PBEsol predicts that P21/c monoclinic Hf0.5Zr0.5O2 with cation-site Y (3.12%) and anion-site H (1.56%) (relaxed lattice parameters and positions (zero stress), one Zr16Hf15YO63H SQS, no configurational averaging) (remark: not checked against measurements) has a short lattice constant of the pseudocubic cell of 5.123 angstrom, an intermediate edge length of the pseudocubic cell of 5.195 angstrom and a maximum pseudocubic lattice parameter of 5.292 angstrom.

r2SCAN+rVV10 gives the antipolar Pbca phase of HfO2 with 6.25% of the cations replaced by Gd, another 3.12% by Si and 1.56% of the O atoms removed for charge compensation (relaxed lattice parameters and positions (zero stress), one Hf29Gd2SiO63 SQS, no configurational averaging) (remark: not checked against measurements) a short lattice constant of the pseudocubic cell of 5.020 angstrom, an intermediate edge length of the pseudocubic cell of 5.077 angstrom and a maximum pseudocubic lattice parameter of 5.223 angstrom.

r2SCAN gives Ni:ZrO2 in the antipolar Pbca phase, 9.38 cation% Ni, with compensating V_O on 4.69% of O sites (relaxed lattice parameters and positions (zero stress), one Zr29Ni3O61 SQS, no configurational averaging) (remark: not checked against measurements) a short lattice constant of the pseudocubic cell of 5.063 angstrom, an intermediate edge length of the pseudocubic cell of 5.133 angstrom and a maximum pseudocubic lattice parameter of 5.203 angstrom.

PBEsol predicts that monoclinic Hf0.5Zr0.5O2, space group P21/c (epitaxial constraint: polar phase (001), biaxial strain -2%, orientation of lowest energy for this phase, 1 SQS, Hf16Zr16O64) (remark: not checked against measurements) has a short lattice constant of the pseudocubic cell of 4.934 angstrom, an intermediate edge length of the pseudocubic cell of 5.137 angstrom and a maximum pseudocubic lattice parameter of 5.357 angstrom.

PBEsol gives antipolar orthorhombic (Pbca) HfO2 with Ca on 3.12% of cation sites, compensating vacancies on 1.56% and uncompensated vacancies on 1.56% of O sites (relaxed lattice parameters and positions (zero stress), one Hf31CaO62 SQS, no configurational averaging) (remark: not checked against measurements) a short lattice constant of the pseudocubic cell of 4.992 angstrom, an intermediate edge length of the pseudocubic cell of 5.059 angstrom and a maximum pseudocubic lattice parameter of 5.218 angstrom.

LDA gives tetragonal P42/nmc Hf0.5Zr0.5O2 with Gd substituting 6.25% of the cation sites and charge-compensating vacancies on 1.56% of the O sites (epitaxial constraint: polar phase (001), biaxial strain +1%, orientation of lowest energy for this phase, 1 SQS, Hf15Zr15Gd2O63) (remark: not checked against measurements; the tetragonal cell is distorted, and is tetragonal only on average) a short lattice constant of the pseudocubic cell of 5.028 angstrom, an intermediate edge length of the pseudocubic cell of 5.065 angstrom and a maximum pseudocubic lattice parameter of 5.265 angstrom.

LDA gives Y:Hf0.5Zr0.5O2 in the antipolar Pbca phase, 6.25 cation% Y, with compensating V_O on 1.56% of O sites (epitaxial constraint: polar phase (111), biaxial strain +2%, orientation of lowest energy for this phase, 1 SQS, Hf15Zr15Y2O63) (remark: not checked against measurements) a short lattice constant of the pseudocubic cell of 5.035 angstrom, an intermediate edge length of the pseudocubic cell of 5.081 angstrom and a maximum pseudocubic lattice parameter of 5.237 angstrom.

HSE06 gives m-phase ZrO2 (P21/c) containing yttrium at 3.12% and tantalum at 3.12% of all cations (relaxed lattice parameters and positions (zero stress), one Zr30YTaO64 SQS, no configurational averaging) (remark: not checked against measurements) a short lattice constant of the pseudocubic cell of 5.154 angstrom, an intermediate edge length of the pseudocubic cell of 5.199 angstrom and a maximum pseudocubic lattice parameter of 5.328 angstrom.

LDA predicts that monoclinic (P21/c) ZrO2 with Ce on 12.5% of the cation sites, with the dopants filling adjacent cation planes in turn, normal to the polar phase's c axis (stress-free, Zr28Ce4O64 cell) (remark: not checked against measurements) has a short lattice constant of the pseudocubic cell of 5.135 angstrom, an intermediate edge length of the pseudocubic cell of 5.229 angstrom and a maximum pseudocubic lattice parameter of 5.279 angstrom.

PBEsol predicts that antipolar orthorhombic (Pbca) ZrO2 with Sc on 6.25% of the cation sites and compensating vacancies on 1.56% of the O sites (clamped to the polar phase's (111) plane at 0% biaxial strain, in its own lowest orientation, one quasi-random Zr30Sc2O63 cell) (remark: not checked against measurements) has a short lattice constant of the pseudocubic cell of 5.026 angstrom, an intermediate edge length of the pseudocubic cell of 5.091 angstrom and a maximum pseudocubic lattice parameter of 5.238 angstrom.

LDA gives monoclinic (P21/c) Hf0.5Zr0.5O2 with Y on 6.25% of the cation sites and F on 3.12% of the anion sites (stress-free, one quasi-random Hf15Zr15Y2O62F2 cell) (remark: not checked against measurements) a short lattice constant of the pseudocubic cell of 5.097 angstrom, an intermediate edge length of the pseudocubic cell of 5.171 angstrom and a maximum pseudocubic lattice parameter of 5.248 angstrom.

LDA gives m-phase HfO2 (P21/c) containing lanthanum at 6.25% and niobium at 6.25% of all cations (relaxed lattice parameters and positions (zero stress), one Hf28La2Nb2O64 SQS, no configurational averaging) (remark: not checked against measurements) a short lattice constant of the pseudocubic cell of 5.082 angstrom, an intermediate edge length of the pseudocubic cell of 5.175 angstrom and a maximum pseudocubic lattice parameter of 5.230 angstrom.

HSE06 gives 6.25 cat% Sr-doped t-ZrO2 (P42/nmc) with charge-compensating vacancies on 3.12% of the oxygen sites and dopants filling, one after another, neighboring cation layers normal to the polar-phase b axis (Zr30Sr2O62 supercell, cell shape and volume relaxed to zero stress) (remark: not checked against measurements) a short lattice constant of the pseudocubic cell of 5.125 angstrom, an intermediate edge length of the pseudocubic cell of 5.134 angstrom and a maximum pseudocubic lattice parameter of 5.147 angstrom.

r2SCAN gives O-deficient t-Hf0.5Zr0.5O2 (P42/nmc) with 3.12% of O sites vacant and uncompensated (epitaxial constraint: polar phase (111), biaxial strain 0%, orientation of lowest energy for this phase, 1 SQS, Hf16Zr16O62) (remark: not checked against measurements) a short lattice constant of the pseudocubic cell of 5.068 angstrom, an intermediate edge length of the pseudocubic cell of 5.070 angstrom and a maximum pseudocubic lattice parameter of 5.207 angstrom.

r2SCAN+rVV10 predicts that tetragonal (P42/nmc) Hf0.5Zr0.5O2 co-doped with 12.5 at.% La and 12.5 at.% Nb (cation basis) (relaxed lattice parameters and positions (zero stress), one Hf12Zr12La4Nb4O64 SQS, no configurational averaging) (remark: not checked against measurements) has a short lattice constant of the pseudocubic cell of 5.148 angstrom, an intermediate edge length of the pseudocubic cell of 5.155 angstrom and a maximum pseudocubic lattice parameter of 5.233 angstrom.

PBEsol gives monoclinic HfO2, space group P21/c (polar-phase (111) in-plane lattice, ε∥ = +1%, this phase in its lowest-energy epitaxial orientation) (remark: not checked against measurements) a short lattice constant of the pseudocubic cell of 4.904 angstrom, an intermediate edge length of the pseudocubic cell of 5.063 angstrom and a maximum pseudocubic lattice parameter of 5.281 angstrom.

r2SCAN gives monoclinic ZrO2, space group P21/c, anion-doped with nitrogen (3.12% of anion sites) and containing 1.56% compensating oxygen vacancies (Zr32O61N2 cell, energetically most favorable orientation of this phase when held to the polar phase's (001) plane at +2% equibiaxial strain) (remark: not checked against measurements) a short lattice constant of the pseudocubic cell of 5.174 angstrom, an intermediate edge length of the pseudocubic cell of 5.176 angstrom and a maximum pseudocubic lattice parameter of 5.387 angstrom.

PBEsol gives Mg:ZrO2 in the antipolar Pbca phase, 3.12 cation% Mg, with compensating V_O on 1.56% of O sites (epitaxial constraint: polar phase (001), biaxial strain -2%, orientation of lowest energy for this phase, 1 SQS, Zr31MgO63) (remark: not checked against measurements) a short lattice constant of the pseudocubic cell of 4.948 angstrom, an intermediate edge length of the pseudocubic cell of 5.143 angstrom and a maximum pseudocubic lattice parameter of 5.251 angstrom.

PBEsol gives Hf0.5Zr0.5O2 in the tetragonal P42/nmc phase with 6.25% titanium substitution on the cation sublattice (epitaxial constraint: polar phase (111), biaxial strain +3%, orientation of lowest energy for this phase, 1 SQS, Hf15Zr15Ti2O64) (remark: not checked against measurements; the tetragonal cell is distorted, and is tetragonal only on average) a short lattice constant of the pseudocubic cell of 5.077 angstrom, an intermediate edge length of the pseudocubic cell of 5.102 angstrom and a maximum pseudocubic lattice parameter of 5.249 angstrom.

PBEsol gives ZrO2 with the monoclinic P21/c structure, Ca acceptors on 3.12% of the cation sublattice, O-site vacancies (1.56%) providing charge compensation (epitaxial constraint: polar phase (111), biaxial strain +3%, orientation of lowest energy for this phase, 1 SQS, Zr31CaO63) (remark: not checked against measurements) a short lattice constant of the pseudocubic cell of 4.993 angstrom, an intermediate edge length of the pseudocubic cell of 5.159 angstrom and a maximum pseudocubic lattice parameter of 5.360 angstrom.

HSE06 gives tetragonal (P42/nmc) HfO2 co-doped with 3.12 at.% Sc and 3.12 at.% Ta (cation basis) (relaxed lattice parameters and positions (zero stress), one Hf30ScTaO64 SQS, no configurational averaging) (remark: not checked against measurements; the tetragonal cell is distorted, and is tetragonal only on average) a short lattice constant of the pseudocubic cell of 5.066 angstrom, an intermediate edge length of the pseudocubic cell of 5.096 angstrom and a maximum pseudocubic lattice parameter of 5.230 angstrom.

LDA predicts that HfO2 with the monoclinic P21/c structure, Al acceptors on 18.8% of the cation sublattice, O-site vacancies (4.69%) providing charge compensation (relaxed lattice parameters and positions (zero stress), one Hf26Al6O61 SQS, no configurational averaging) (remark: not checked against measurements) has a short lattice constant of the pseudocubic cell of 5.017 angstrom, an intermediate edge length of the pseudocubic cell of 5.045 angstrom and a maximum pseudocubic lattice parameter of 5.187 angstrom.

r2SCAN+rVV10 predicts that monoclinic ZrO2, space group P21/c (polar-phase (001) in-plane lattice, ε∥ = +1%, this phase in its lowest-energy epitaxial orientation) (remark: not checked against measurements) has a short lattice constant of the pseudocubic cell of 5.111 angstrom, an intermediate edge length of the pseudocubic cell of 5.239 angstrom and a maximum pseudocubic lattice parameter of 5.323 angstrom.

r2SCAN+rVV10 gives antipolar Pbca ZrO2 co-doped with 12.5% Sc on the cation sublattice and 6.25% F on the anion sublattice (relaxed lattice parameters and positions (zero stress), one Zr28Sc4O60F4 SQS, no configurational averaging) (remark: not checked against measurements) a short lattice constant of the pseudocubic cell of 5.028 angstrom, an intermediate edge length of the pseudocubic cell of 5.092 angstrom and a maximum pseudocubic lattice parameter of 5.250 angstrom.